Simulation summary

Q: What does SevenNet-0 (machine-learned potential) give for orthorhombic K₂TiF₅ [Immm, no. 71]?
A: The bulk modulus is 37 GPa.

Task: estimate the MACE-MPA-0 (machine-learned potential) result for orthorhombic Mo₂WNi₃P₃ [Amm2, no. 38].
Answer: bulk modulus 298 GPa

Q: What does PBEsol give for cubic SnSi₅N₈ [F4̄3m, no. 216]?
A: The bulk modulus is 275 GPa.

Q: What does r2SCAN give for WGe2 [P6222]?
A: The bulk modulus is 189 GPa.

Task: estimate the HSE06 result for orthorhombic MnV₃Cr₃Ru [Pmmm, no. 47] (remark: doubtful: a missing or small moment may come from starting with too little spin, or none).
Answer: bulk modulus 274 GPa

Task: estimate the PBEsol result for KRhTe2 [P-3m1].
Answer: bulk modulus 46 GPa

Task: estimate the PBEsol result for HfNb2VN4 [P3m1].
Answer: bulk modulus 318 GPa

Q: What does rVV10 give for monoclinic Ga₆Te₃SeS₂ [Cm, no. 8]?
A: The bulk modulus is 25 GPa.

Task: estimate the MACE-MPA-0 (machine-learned potential) result for BaGa2Si2 [Cmcm].
Answer: bulk modulus 54 GPa

Q: What does PET-OMAD-S (machine-learned potential) give for monoclinic In₃Bi₃SeS₇ [Cm, no. 8]?
A: The bulk modulus is 51 GPa.

Task: estimate the PBEsol result for TaTi3Mo2 [P4/mmm].
Answer: bulk modulus 162 GPa

Q: What does r2SCAN give for cubic CuIn₂ [Fm3̄m, no. 225]?
A: The bulk modulus is 69 GPa.

Q: What does PET-OMat-S+D3(BJ) (machine-learned potential) give for rhombohedral InGaSSe₂ [R3m, no. 160]?
A: The bulk modulus is 32 GPa.

Task: estimate the PBEsol result for monoclinic LiAl₂Pt₃Pd₆ [C2/m, no. 12].
Answer: bulk modulus 193 GPa

Q: What does PET-OMat-S (machine-learned potential) give for Zr3PdZn2 [P4/mmm]?
A: The bulk modulus is 112 GPa.

Task: estimate the PBEsol result for orthorhombic Zr₂AlSi₂ [Immm, no. 71].
Answer: bulk modulus 141 GPa

Q: What does PET-MAD-S 1.6+D3(BJ) (machine-learned potential) give for monoclinic Ga₄Te₂SeS [Pm, no. 6]?
A: The bulk modulus is 29 GPa.

Q: What does PET-OMat-S (machine-learned potential) give for rhombohedral MgZrN₂ [R3̄m, no. 166]?
A: The bulk modulus is 173 GPa.

Task: estimate the r2SCAN result for cubic Zr₄Cu₄AlGa₃ [P4̄3m, no. 215].
Answer: bulk modulus 121 GPa

Task: estimate the SevenNet-0 (machine-learned potential) result for tetragonal La₂Y₄Sn₃N₂ [I4̄m2, no. 119].
Answer: bulk modulus 61 GPa

Q: What does PBEsol give for tetragonal Pt₂CuZn [I4/mmm, no. 139]?
A: The bulk modulus is 214 GPa.

Q: What does PBEsol give for orthorhombic KTlHgSnTe₄ [I222, no. 23]?
A: The bulk modulus is 23 GPa.

Q: What does MACE-MPA-0 (machine-learned potential) give for tetragonal CaNiSiGe₂ [I4mm, no. 107]?
A: The bulk modulus is 79 GPa.

Task: estimate the PBEsol result for orthorhombic Sc₃InBi₂O₄ [Amm2, no. 38].
Answer: bulk modulus 70 GPa